[LAK on r2SCAN geometries] amorphous InGaZnO4 of low density (5.53 g/cm³), O atom (bonded to 2 Ga and 1 Zn; 2.96 Å from the defect) at interstitial H (charge +1; as a hydroxyl; nearest metals Zn at 2.3 Å, Ga at 2.4 Å, Zn at 2.8 Å, Zn at 2.9 Å and Zn at 3.1 Å) (remark: such values missed their lab check; a learned potential made the glass): NQCC C_Q for ¹⁷O = 5.22 MHz